Simulation summary

| compound | symmetry | system | method | result | lab value |
|---|---|---|---|---|---|
| SiGe5N8 | Pm | - | PBEsol | shortest distance from Ge to its first shell of neighbours 1.823 Å; longest distance from Ge to its first shell of neighbours 1.873 Å | - |
| InGa2As2Sb | Imm2 | - | PBEsol | volume 26.3 Å³/atom | - |
| Ir-Cu-Al compound IrCuAl2 | P4/mmm | - | PBE | energy of formation -0.56 eV/atom | - |
| LiTlCl3 | Fm-3m | - | MACE-MPA-0 (machine-learned potential) | energy of formation -0.98 eV/atom | - |
| silver cadmium aluminum telluride AgCd2AlTe4 | P1 | - | MACE-MPA-0 (machine-learned potential) | transverse speed of sound in a polycrystal 1.449 km/s; elastic Debye temperature 149.1 K | - |
| B1 silver chloride | - | biaxial ε∥ = +2%, (001) plane | LDA | energy relative to the unstrained cell 3.646 meV/atom; mean in-plane stress, positive in tension 1.497 GPa | - |
| ZnTe (zinc telluride) | P63mc | -1% strain applied along the [0001] axis | r2SCANh | calculated smallest direct gap 2.563 eV | unstrained ZnTe (F-43m): band gap 2.26 eV (bulk) |
| wurtzite copper(I) iodide | - | +1.6% strain applied along the [0001] axis | GFN1-xTB (tight binding) | energy relative to the unstrained cell 1.586 meV/atom; uniaxial stress, positive in tension 1.077 GPa | - |
| MgCoGeO4 | Imma | - | PBEsol | calculated smallest direct gap 0.780 eV | - |
| VO2 (vanadium dioxide) | Fm-3m | pressurized to 6 GPa | PBEsol | lattice constant a 4.680 Å; density 5.376 g/cm³; mean distance to the nearest neighbour 2.026 Å; mean distance from the V site to its 8 nearest neighbours 2.026 Å | VO2 (P21/c) at ambient pressure: density 4.65 g/cm³ (specific gravity) |
| ScGe2SbS5 | - | 2D sheet | HSE06 | calculated band gap 1.17 eV | - |
| AlB4N3Sb2 | Cm | - | PBEsol | volume 13.3 Å³/atom | - |